Simulation summary

With rVV10, we obtain for SnPt$_{2}$S$_{3}$Se$_{3}$ (space group P3m1) (-0.8% equibiaxial strain in (0001)) (remark: doubtful: the gap is so narrow that the bands may be inverted) an average electron effective mass of 0.47 m_e.
With GFN1-xTB (tight binding), we obtain for NiIr$_{7}$ (space group I4/mmm) a VRH shear modulus G of 74.70 GPa, a Young's modulus (Voigt–Reuss–Hill average) of 197.7 GPa, a C11 of 290.3 GPa, a C12 of 139.3 GPa, a C13 of 138.7 GPa and a C33 of 265.9 GPa.
With PBEsol0, we obtain for CdMoF6 (space group R-3) (+1.6% biaxial strain in the (0001) plane) a total magnetic moment per atom of 0.2 μB/atom.
Calculations on MgPbP$_{2}$ (space group I$\bar{4}$2d) with HSE06 yield an average electron effective mass of 0.11 m_e.
Calculations on La$_{6}$YSe$_{8}$ (space group Fm$\bar{3}$m) with MS-PBEl yield a formation energy per atom of -2.0 eV atom⁻¹.
Calculations on CuCr$_{5}$Se$_{8}$ (space group F$\bar{4}$3m) (-2.4% equibiaxial strain in (001)) with r²SCAN yield a mean density of states in a window of roughly ±0.4 eV centred on E$_{F}$ of 0.257 states/eV per atom, a spin polarisation near the Fermi level of 88.74 %, a maximum spin magnetic moment on a single atom of 3.540 Bohr magnetons, an energy difference ΔE with respect to the unstrained lattice of 5.655 meV atom⁻¹ and a direction-averaged in-plane stress σ$_{ip}$ (positive for tension) of -2.103 GPa.
With r²SCAN, we obtain for TiMnO$_{3}$-II (-1.6% equibiaxial strain in (0001)) (remark: doubtful) an energy difference ΔE with respect to the unstrained lattice of 6.261 meV atom⁻¹.
Calculations on Li4Sr4As3P (space group Pm) (at 2 GPa) with mBJ yield a calculated lowest direct band-gap energy E$_{dir}$ of 1.606 eV.
Calculations on Sn5Se7 (space group P-3m1) with MACE-MPA-0 (machine-learned potential) (remark: doubtful: it includes the strain energy of another functional's geometry) yield a formation energy per atom of -0.4 eV atom⁻¹.
Calculations on Ag$_{7}$Sn (space group Fmmm) with PET-OMAD-S (machine-learned potential) yield a bulk modulus B$_{0}$ of 101 GPa.
Calculations on Ti2Nb2CN (space group P3m1) with vdW-DF-C09 (remark: doubtful: it includes the strain energy of another functional's geometry) yield a formation energy per atom of -1.0 eV atom⁻¹.
With PET-OMat-S (machine-learned potential), we obtain for Hf2NbSb (space group P4/mmm) a formation energy per atom of -0.3 eV atom⁻¹.
Calculations on ScMnAl (space group Imma) with PBEsol yield a length of lattice vector a of 4.967 angstrom, a b of 5.250 angstrom, a cell length c of 7.246 angstrom, a density ρ of 4.460 g/cm3 and a mean distance to the closest neighbouring atom of 2.659 angstrom.
With PBEsol, we obtain for Ag$_{2}$Cu$_{4}$Pd$_{3}$Sn$_{3}$ (space group P3m1) a calculated E$_{g}$ of 0.0 eV.
With SOGGA, we obtain for AgCuZnGeTe$_{4}$ (space group I$\bar{4}$) (-1% equibiaxial strain in (001)) an average volume per atom of 28 Å^3/atom.
With PBEsol, we obtain for RbCuGeF$_{6}$ (space group P312) an average electron effective mass of 0.68 m_e.
Calculations on AgAu$_{5}$Sn$_{4}$Sb$_{4}$ (space group P$\bar{1}$) (at a pressure of 1 GPa) with PBEsol yield a calculated E$_{g}$ of 0.0 eV.
With r²SCAN, we obtain for SrNiCl6 (space group R-3) an average volume per atom of 24 Å^3/atom.
With PBEsol, we obtain for Au$_{4}$CuBi$_{4}$ (space group I$\bar{4}$2m) an average volume per atom of 24 Å^3/atom.
With BEEF-vdW, we obtain for Ru2Ge (space group P63/mmc) an average volume per atom of 14 Å^3/atom.
With PBEsol, we obtain for chalcopyrite zinc silicon diphosphide (space group I$\bar{4}$2d) (-2.4% equibiaxial strain in (110)) a hole effective mass (harmonic mean over directions) of 0.277 m_e, an energy difference ΔE with respect to the unstrained lattice of 13.49 meV atom⁻¹ and a direction-averaged in-plane stress σ$_{ip}$ (positive for tension) of -4.891 GPa. In experiments on unstrained ZnSiP2 (I-42d), the hole mass is 0.4 m_e (300 K, Hall effect).
Calculations on BaHfSb$_{2}$O$_{8}$ (space group C2/m) (-0.75% equibiaxial strain in (001)) with LDA yield an average electron effective mass of 0.45 m_e.
With HSE06, we obtain for ZrAu$_{4}$ (space group I4/m) (-1% equibiaxial strain in (001)) a calculated E$_{g}$ of 0.0 eV.
With HSE06+D3(BJ), we obtain for C$_{5}$H$_{5}$NO$_{3}$S (space group P2$_{1}$/c) (at a pressure of 2 GPa) a calculated lowest direct band-gap energy E$_{dir}$ of 4.299 eV.